{"compound": "Bi4CaMg5", "space_group": "No. 164", "method": "r²SCAN", "bulk modulus [GPa]": 40}
{"compound": "Sc3GeN2", "space_group": "P63/mmc", "method": "r²SCAN", "bulk modulus [GPa]": 150}
{"compound": "Ge2LaPt", "space_group": "No. 63", "method": "r²SCAN", "bulk modulus [GPa]": 106}
{"compound": "GaTi3N2", "space_group": "P63/mmc", "method": "r²SCAN", "bulk modulus [GPa]": 195}
{"compound": "NiAlGe", "space_group": "F-43m", "method": "r²SCAN", "bulk modulus [GPa]": 137}
{"compound": "chalcopyrite As2CdSi", "space_group": "No. 122", "method": "r²SCAN", "bulk modulus [GPa]": 68}
{"compound": "NiPr3Te", "space_group": "No. 11", "method": "r²SCAN", "bulk modulus [GPa]": 50}
{"compound": "pyrochlore-type O7Sc2Si2", "method": "r²SCAN", "bulk modulus [GPa]": 267}
{"compound": "BiGeTe3", "space_group": "P-31m", "method": "r2SCAN+D4", "bulk modulus [GPa]": 22}
{"compound": "OPb2Sc4", "space_group": "No. 139", "method": "r²SCAN", "bulk modulus [GPa]": 86}
{"compound": "BiSc4Te3", "space_group": "I4/mmm", "method": "r2SCAN+rVV10", "bulk modulus [GPa]": 69}
{"compound": "Mg2N3P", "space_group": "No. 36", "method": "r²SCAN", "bulk modulus [GPa]": 162}
{"compound": "GaLa2Ni16", "space_group": "No. 160", "method": "r²SCAN", "bulk modulus [GPa]": 153}
{"compound": "double perovskite O6Sr2TaY", "method": "r²SCAN", "bulk modulus [GPa]": 150}
{"compound": "Ge5La8S", "space_group": "No. 82", "method": "r²SCAN", "bulk modulus [GPa]": 53}
{"compound": "GaGe3Ti2", "space_group": "No. 38", "method": "r²SCAN", "bulk modulus [GPa]": 119}
{"compound": "O6Os2Rb", "space_group": "No. 227", "method": "r²SCAN", "bulk modulus [GPa]": 137}
{"compound": "Al5Cu2Y", "space_group": "No. 71", "method": "r²SCAN", "bulk modulus [GPa]": 102}
{"compound": "FeSc2Si2", "space_group": "No. 12", "method": "r²SCAN", "bulk modulus [GPa]": 110}
{"compound": "C3Nb2Zr2", "space_group": "No. 12", "method": "r²SCAN", "bulk modulus [GPa]": 206}
{"compound": "Rh2B", "space_group": "Pnma", "method": "r²SCAN", "bulk modulus [GPa]": 229}
{"compound": "YFe2Si2", "space_group": "I4/mmm", "method": "r²SCAN", "bulk modulus [GPa]": 129}
{"compound": "Sc5O2", "space_group": "C2/m", "method": "GGA-PBEsol", "bulk modulus [GPa]": 95}
{"compound": "Ba2CaO3", "space_group": "P-3m1", "method": "r²SCAN", "bulk modulus [GPa]": 84}